Relaxed structures from a DFT study of interstitial Na at the Si core of the 30° Shockley partial in SiC (F-43m)

They can include metastable forms and reference structures, such as a clean host or a free molecule. Learned potentials proposed many of the starting structures, and made any amorphous part.

The defect in the dipole's cell (C288NaSi288, charge -1), relaxed in r2SCAN:
577
Lattice="16.4965 -15.1155 0.7512 15.6266 15.1155 -0.6638 0 0 12.3218" pbc="T T T"
C 9.61 7.226 -0.274
Si 20.335 5.349 -0.173
C 20.321 7.227 -0.175
Si 11.405 7.846 -0.189
Si 22.089 7.863 -0.228
C 11.428 9.745 -0.165
Si 13.269 2.824 -0.096
C 13.222 4.71 -0.147
C 18.571 4.715 -0.132
Si 15 5.336 -0.127
C 14.987 7.224 -0.135
Si 16.765 7.85 -0.131
C 16.772 9.737 -0.103
Si 13.223 10.366 -0.104
Si 18.548 10.362 -0.121
C 18.57 12.248 -0.067
Si 11.667 0.3 0.041
C 13.274 12.262 -0.028
Si 15.075 12.897 -0.013
C 9.973 -0.365 0.116
Si 9.99 -2.25 0.232
Si 20.614 -2.192 0.173
C 22.517 -5.338 0.31
C 24.326 -2.787 0.335
Si 8.253 -4.812 0.37
Si 24.311 -4.699 0.385
C 8.273 -2.993 0.365
C 6.462 -5.389 0.455
Si 4.708 -2.233 0.551
Si 26.236 -2.257 0.731
C 4.736 -0.337 0.662
Si 3.051 0.32 0.749
C 31.688 -0.321 0.85
Si 29.939 0.32 0.91
C 3.238 2.211 0.918
C 26.369 -0.283 1.044
Si 5.062 2.821 0.979
Si 26.533 2.908 1.15
C 5.1 4.713 1.06
C 26.549 4.773 1.175
Si 6.909 5.317 1.189
Si 8.713 7.862 1.242
C 7.368 -0.5 1.264
C 8.785 2.145 1.318
C 24.76 2.363 1.267
C 10.526 4.7 1.326
Si 22.991 5.392 1.285
C 22.982 7.258 1.295
Si 10.569 2.807 1.383
Si 21.265 2.849 1.392
C 15.901 4.711 1.42
C 21.234 4.731 1.358
Si 12.316 5.328 1.378
Si 17.675 5.338 1.409
C 12.306 7.222 1.364
C 17.656 7.224 1.404
Si 14.094 7.846 1.404
Si 19.43 7.851 1.377
C 14.108 9.74 1.435
C 19.43 9.732 1.4
Si 15.895 10.366 1.45
C 23.132 -0.29 1.468
Si 19.595 0.319 1.539
C 14.178 2.195 1.467
C 19.514 2.205 1.452
Si 15.949 2.823 1.465
C 15.937 12.259 1.515
Si 17.724 12.895 1.501
C 12.523 -0.325 1.618
C 17.842 -0.318 1.574
Si 9.004 0.27 1.573
Si 14.279 0.308 1.579
C 14.402 -12.9 1.7
Si 16.19 -12.269 1.678
C 16.233 -10.38 1.736
Si 18.022 -9.752 1.746
Si 16.222 -4.718 1.74
C 16.171 -2.834 1.687
Si 12.611 -2.209 1.708
Si 17.94 -2.205 1.68
Si 24.758 0.589 1.747
Si 12.695 -9.729 1.785
C 12.692 -7.853 1.802
C 18.034 -7.863 1.768
Si 14.468 -7.227 1.77
Si 19.824 -7.238 1.801
C 14.446 -5.346 1.756
C 19.813 -5.346 1.779
Si 10.89 -4.731 1.82
Si 21.601 -4.716 1.825
C 10.855 -2.852 1.784
C 21.56 -2.819 1.751
Si 7.36 -2.301 1.845
Si 23.34 -2.171 1.79
C 23.418 -7.887 1.918
Si 9.135 -7.243 1.9
C 9.124 -5.377 1.913
C 25.226 -5.337 1.966
Si 5.575 -4.761 2.01
C 5.589 -2.89 2.041
Si 27.039 -4.761 2.13
Si 5.8 0.275 2.118
C 27.105 -2.865 2.243
Si 28.914 -2.222 2.285
C 2.193 -0.325 2.282
Si 0.45 0.317 2.334
C 29.056 -0.325 2.439
C 5.989 2.153 2.51
Si 27.338 0.331 2.553
C 27.386 2.232 2.661
Si 25.662 5.396 2.737
Si 7.818 2.745 2.782
Si 23.883 2.969 2.835
C 7.814 4.663 2.764
C 23.875 4.813 2.817
Si 9.607 5.317 2.839
C 9.611 7.223 2.808
C 22.165 2.231 2.93
C 13.219 4.706 2.934
C 18.572 4.717 2.946
Si 20.336 5.353 2.906
C 14.988 7.224 2.946
C 20.322 7.233 2.904
Si 11.406 7.843 2.896
Si 16.767 7.851 2.95
Si 22.091 7.873 2.851
C 11.431 9.737 2.925
Si 22.223 0.339 3.022
C 11.481 2.183 2.965
C 16.853 2.199 3.014
Si 13.263 2.818 2.986
Si 18.611 2.834 2.987
Si 14.999 5.335 2.953
C 16.779 9.741 2.978
Si 13.223 10.363 2.982
Si 18.559 10.368 2.959
C 18.602 12.259 3.012
C 15.188 -0.321 3.122
C 20.492 -0.308 3.099
Si 11.584 0.303 3.133
Si 16.938 0.313 3.1
C 13.275 12.258 3.063
Si 15.07 12.895 3.074
C 17.062 -12.903 3.207
Si 18.86 -12.272 3.217
C 13.51 -2.84 3.247
C 18.855 -2.832 3.241
Si 15.269 -2.203 3.215
C 9.79 -0.343 3.217
Si 13.538 -12.257 3.263
C 13.57 -10.372 3.309
C 18.907 -10.383 3.287
Si 20.705 -9.761 3.341
Si 15.351 -9.744 3.286
C 15.356 -7.859 3.306
Si 17.138 -7.231 3.305
C 11.786 -5.355 3.345
C 17.122 -5.346 3.288
Si 13.553 -4.719 3.297
Si 18.901 -4.717 3.302
Si 9.945 -2.217 3.317
Si 20.624 -2.192 3.254
C 10.032 -7.86 3.414
C 20.723 -7.866 3.355
Si 11.804 -7.229 3.354
Si 22.517 -7.239 3.429
C 22.525 -5.329 3.392
C 24.34 -2.75 3.408
C 6.454 -5.37 3.535
Si 8.217 -4.731 3.456
Si 24.318 -4.683 3.466
C 8.179 -2.815 3.456
Si 4.77 -2.241 3.627
C 4.948 -0.349 3.718
Si 26.183 -2.189 3.757
Si 3.151 0.305 3.812
C 31.669 -0.324 3.941
Si 29.929 0.319 4.004
Si 24.777 0.538 4.036
C 3.262 2.199 3.993
C 26.429 -0.315 4.077
Si 5.077 2.811 4.052
C 5.107 4.709 4.133
Si 26.542 2.914 4.234
C 26.552 4.778 4.256
Si 6.912 5.317 4.266
Si 8.713 7.866 4.32
C 8.751 2.126 4.418
C 24.781 2.361 4.354
C 10.518 4.69 4.409
C 21.23 4.735 4.437
Si 22.984 5.404 4.372
C 12.305 7.216 4.447
C 22.979 7.266 4.375
C 14.179 2.194 4.544
C 19.507 2.208 4.531
Si 10.555 2.793 4.471
Si 15.949 2.823 4.543
Si 21.258 2.852 4.472
C 15.901 4.711 4.5
Si 12.313 5.322 4.46
Si 17.674 5.338 4.488
C 17.656 7.223 4.484
Si 14.094 7.843 4.486
Si 19.429 7.85 4.457
C 14.11 9.737 4.516
C 19.428 9.73 4.484
Si 15.896 10.365 4.53
C 23.188 -0.274 4.588
Si 14.282 0.308 4.639
Si 19.582 0.321 4.622
C 15.941 12.258 4.592
Si 17.728 12.895 4.574
C 12.529 -0.328 4.665
C 17.833 -0.317 4.655
C 14.402 -12.9 4.783
Si 16.188 -12.266 4.76
C 16.232 -10.378 4.817
Si 18.021 -9.748 4.827
C 18.034 -7.86 4.848
C 14.447 -5.345 4.839
Si 16.222 -4.718 4.821
C 10.855 -2.857 4.838
C 16.17 -2.834 4.769
C 21.574 -2.809 4.833
Si 12.611 -2.212 4.774
Si 17.939 -2.203 4.759
Si 8.932 0.262 4.824
Si 12.697 -9.727 4.867
C 12.693 -7.851 4.884
Si 14.469 -7.226 4.852
Si 19.825 -7.235 4.882
C 19.817 -5.341 4.86
Si 10.89 -4.734 4.887
Si 21.607 -4.707 4.904
Si 23.361 -2.148 4.867
C 23.419 -7.887 4.996
Si 9.134 -7.242 4.961
C 9.125 -5.379 4.958
C 25.223 -5.333 5.044
Si 5.572 -4.766 5.103
Si 7.338 -2.294 5.106
Si 27.028 -4.739 5.204
C 5.577 -2.9 5.154
C 27.068 -2.841 5.296
C 2.206 -0.323 5.328
Si 28.886 -2.215 5.362
Si 0.458 0.316 5.393
Si 5.722 0.292 5.372
C 29.019 -0.317 5.529
Si 27.272 0.338 5.619
C 5.956 2.177 5.608
C 7.34 -0.489 5.685
C 27.384 2.232 5.739
C 7.808 4.671 5.845
Si 25.653 5.399 5.815
Si 7.799 2.76 5.873
Si 23.881 2.933 5.888
C 23.874 4.796 5.888
Si 9.605 5.319 5.92
C 9.611 7.225 5.886
Si 22.087 7.868 5.933
C 11.498 2.184 6.043
C 22.153 2.234 6.001
C 13.223 4.709 6.015
C 18.568 4.717 6.027
Si 15.001 5.335 6.034
Si 20.332 5.353 5.986
C 14.988 7.223 6.027
C 20.32 7.23 5.985
Si 11.404 7.848 5.973
Si 16.766 7.849 6.031
C 11.428 9.745 5.997
Si 18.549 10.362 6.04
Si 22.23 0.35 6.079
C 16.847 2.198 6.095
Si 13.27 2.823 6.065
Si 18.606 2.833 6.067
C 16.774 9.736 6.059
Si 13.222 10.366 6.058
C 18.572 12.247 6.095
C 13.271 12.26 6.134
C 15.169 -0.32 6.203
C 20.488 -0.302 6.162
Si 11.667 0.3 6.202
Si 16.925 0.312 6.178
Si 15.072 12.896 6.15
C 17.066 -12.904 6.283
Si 13.534 -12.261 6.344
Si 18.864 -12.274 6.293
C 13.498 -2.836 6.327
C 18.853 -2.831 6.319
Si 15.26 -2.203 6.294
Si 20.62 -2.186 6.324
C 9.973 -0.364 6.277
C 13.569 -10.374 6.39
C 18.909 -10.385 6.362
Si 20.706 -9.766 6.417
Si 15.35 -9.745 6.367
C 15.356 -7.861 6.387
C 20.723 -7.87 6.435
Si 11.798 -7.225 6.435
Si 17.137 -7.231 6.385
C 11.776 -5.349 6.426
C 17.122 -5.348 6.369
Si 13.547 -4.717 6.377
Si 18.9 -4.717 6.381
Si 9.99 -2.25 6.393
C 10.022 -7.847 6.494
Si 22.516 -7.242 6.509
C 22.52 -5.334 6.472
Si 8.252 -4.811 6.531
Si 24.311 -4.686 6.544
C 8.273 -2.992 6.526
C 24.324 -2.762 6.483
C 6.462 -5.386 6.616
Si 4.709 -2.233 6.713
Si 26.147 -2.18 6.816
C 4.737 -0.338 6.824
Si 3.053 0.32 6.911
C 31.686 -0.322 7.014
C 26.31 -0.287 7.115
Si 29.934 0.318 7.069
C 3.239 2.21 7.08
Si 5.063 2.821 7.14
C 5.1 4.713 7.221
Si 26.524 2.904 7.297
C 26.544 4.771 7.332
Si 6.909 5.316 7.349
C 7.369 -0.5 7.425
C 24.747 2.366 7.398
Si 22.985 5.402 7.443
Si 8.712 7.862 7.399
C 8.786 2.145 7.479
Si 10.569 2.807 7.544
Si 21.255 2.854 7.543
C 10.526 4.7 7.487
C 21.229 4.736 7.516
Si 12.316 5.329 7.539
C 12.306 7.223 7.525
C 22.98 7.265 7.456
Si 19.431 7.851 7.538
C 23.074 -0.307 7.613
C 14.178 2.194 7.628
C 19.505 2.208 7.61
Si 15.949 2.823 7.626
C 15.901 4.71 7.582
Si 17.674 5.338 7.57
C 17.657 7.223 7.566
Si 14.094 7.846 7.566
C 14.108 9.74 7.596
C 19.431 9.732 7.562
Si 15.895 10.366 7.611
C 17.829 -0.319 7.729
Si 9.005 0.27 7.734
Si 14.279 0.308 7.739
Si 19.576 0.321 7.687
Si 24.716 0.538 7.663
C 15.937 12.258 7.676
Si 17.724 12.894 7.662
Si 16.189 -12.27 7.84
C 16.166 -2.836 7.845
Si 17.932 -2.205 7.833
C 12.523 -0.325 7.779
C 14.403 -12.902 7.862
C 16.232 -10.382 7.897
Si 18.021 -9.753 7.907
Si 12.692 -9.731 7.944
C 18.032 -7.865 7.929
Si 14.467 -7.228 7.93
C 14.445 -5.347 7.916
C 19.81 -5.348 7.939
Si 16.22 -4.72 7.899
C 10.854 -2.852 7.945
C 21.549 -2.823 7.911
Si 12.611 -2.209 7.868
Si 23.323 -2.162 7.918
C 12.69 -7.854 7.962
Si 19.823 -7.24 7.962
Si 10.889 -4.731 7.981
Si 21.597 -4.718 7.983
Si 7.361 -2.301 8.006
C 23.417 -7.889 8.078
Si 9.134 -7.241 8.06
C 9.123 -5.375 8.074
C 25.222 -5.338 8.12
Si 5.576 -4.761 8.173
C 5.59 -2.89 8.202
Si 27.027 -4.738 8.275
Si 5.8 0.275 8.279
C 27.063 -2.835 8.357
Si 28.886 -2.219 8.432
C 2.192 -0.326 8.444
Si 0.447 0.316 8.495
C 29.022 -0.322 8.588
Si 27.288 0.326 8.674
C 5.989 2.153 8.671
C 27.372 2.226 8.811
Si 7.819 2.745 8.943
C 7.814 4.663 8.924
Si 25.659 5.393 8.894
Si 23.872 2.97 8.964
C 23.871 4.813 8.97
Si 9.607 5.318 8.999
C 9.61 7.225 8.967
Si 22.091 7.872 9.014
Si 22.171 0.342 9.142
C 11.482 2.183 9.126
C 22.151 2.234 9.078
Si 13.263 2.818 9.148
Si 18.609 2.833 9.148
C 13.219 4.706 9.095
C 18.572 4.717 9.109
Si 14.999 5.334 9.115
Si 20.335 5.354 9.067
C 14.988 7.224 9.107
C 20.322 7.233 9.067
Si 11.403 7.849 9.052
Si 16.767 7.851 9.111
C 11.424 9.749 9.075
C 16.779 9.741 9.139
Si 13.218 10.367 9.138
Si 18.559 10.367 9.12
C 20.455 -0.312 9.248
C 16.852 2.198 9.176
C 13.264 12.263 9.213
C 18.602 12.259 9.173
Si 15.062 12.896 9.229
C 15.186 -0.322 9.284
Si 11.585 0.303 9.294
Si 16.935 0.312 9.26
C 17.061 -12.904 9.369
Si 13.529 -12.262 9.419
Si 18.859 -12.274 9.379
C 18.906 -10.385 9.448
Si 15.347 -9.747 9.446
C 17.116 -5.351 9.449
C 13.509 -2.841 9.408
C 18.836 -2.838 9.397
Si 15.267 -2.205 9.375
Si 20.592 -2.196 9.394
C 9.79 -0.343 9.378
C 13.565 -10.376 9.469
Si 20.703 -9.764 9.502
C 15.353 -7.863 9.466
C 20.72 -7.87 9.516
Si 11.802 -7.23 9.514
Si 17.134 -7.234 9.465
C 11.785 -5.357 9.506
Si 13.552 -4.72 9.457
Si 18.893 -4.723 9.46
C 24.321 -2.769 9.543
Si 9.946 -2.217 9.478
C 10.031 -7.862 9.574
Si 22.514 -7.245 9.589
C 22.518 -5.338 9.551
Si 8.218 -4.731 9.618
Si 24.312 -4.698 9.619
C 8.179 -2.816 9.618
C 6.455 -5.371 9.698
Si 4.77 -2.242 9.788
Si 26.171 -2.197 9.89
C 4.948 -0.349 9.879
Si 3.15 0.304 9.972
Si 24.737 0.587 9.951
C 31.656 -0.322 10.096
C 26.373 -0.301 10.224
Si 29.912 0.321 10.153
C 3.262 2.198 10.154
Si 5.077 2.81 10.213
C 5.106 4.707 10.294
Si 26.534 2.908 10.382
C 26.548 4.773 10.414
Si 6.911 5.315 10.426
C 24.768 2.352 10.483
Si 22.988 5.394 10.533
C 22.981 7.259 10.538
Si 8.712 7.863 10.48
C 8.751 2.126 10.579
Si 10.555 2.793 10.632
Si 21.258 2.852 10.629
C 10.518 4.691 10.57
C 21.231 4.733 10.599
Si 12.313 5.324 10.62
C 12.303 7.22 10.604
C 17.656 7.222 10.646
Si 14.093 7.845 10.645
Si 19.429 7.849 10.62
C 19.428 9.729 10.646
C 23.131 -0.274 10.658
C 14.18 2.194 10.706
C 19.508 2.205 10.693
Si 15.951 2.823 10.706
C 15.902 4.71 10.661
Si 17.675 5.337 10.651
C 14.107 9.74 10.674
Si 15.895 10.366 10.689
C 15.938 12.259 10.748
Si 17.726 12.896 10.733
C 12.53 -0.328 10.828
C 17.83 -0.32 10.819
Si 14.283 0.307 10.802
Si 19.576 0.318 10.782
C 14.393 -12.901 10.941
Si 16.183 -12.268 10.919
C 16.167 -2.836 10.931
Si 12.611 -2.212 10.936
Si 17.934 -2.206 10.921
Si 23.257 -2.219 10.937
C 16.228 -10.381 10.977
Si 18.018 -9.752 10.988
Si 12.694 -9.729 11.026
C 12.691 -7.853 11.045
C 18.029 -7.865 11.009
Si 14.467 -7.228 11.012
Si 19.819 -7.244 11.043
C 19.805 -5.353 11.02
C 14.445 -5.347 11
Si 10.89 -4.735 11.048
Si 16.22 -4.72 10.982
C 10.856 -2.858 11
C 21.516 -2.838 10.979
Si 8.932 0.262 10.985
Si 9.135 -7.245 11.122
C 9.125 -5.381 11.12
Si 21.59 -4.734 11.063
C 23.417 -7.889 11.157
C 25.221 -5.336 11.202
Si 5.572 -4.767 11.265
C 5.577 -2.9 11.315
Si 7.338 -2.294 11.268
Si 27.028 -4.744 11.36
C 27.07 -2.837 11.454
Si 28.89 -2.214 11.518
C 2.203 -0.323 11.487
Si 0.454 0.317 11.549
Si 5.722 0.292 11.533
C 29.013 -0.316 11.686
C 7.34 -0.489 11.846
Si 27.283 0.357 11.791
C 5.956 2.177 11.769
C 27.376 2.24 11.9
Na 24.766 -0.63 12
Si 7.799 2.76 12.034
C 7.808 4.671 12.006
Si 25.656 5.393 11.976
Si 23.89 2.907 12.053
C 23.881 4.776 12.051
Si 9.605 5.319 12.081
Si 22.222 0.36 12.231
C 11.498 2.184 12.204
C 22.157 2.232 12.162
Si 18.61 2.832 12.231
C 20.496 -0.31 12.327
Si 16.929 0.312 12.345
C 16.851 2.197 12.258
C 17.063 -12.904 12.442
C 15.172 -0.32 12.367
Si 13.532 -12.258 12.504
Si 18.863 -12.274 12.453
C 18.907 -10.386 12.522
Si 15.349 -9.745 12.528
C 15.355 -7.861 12.548
Si 17.136 -7.233 12.546
C 17.12 -5.349 12.53
Si 13.547 -4.717 12.539
Si 18.897 -4.72 12.544
C 13.499 -2.837 12.489
C 18.85 -2.834 12.482
Si 15.262 -2.203 12.457
C 13.568 -10.373 12.551
Si 20.705 -9.768 12.578
C 20.721 -7.873 12.595
Si 11.798 -7.227 12.596
C 11.776 -5.35 12.588
C 10.022 -7.851 12.655
Si 22.514 -7.246 12.67
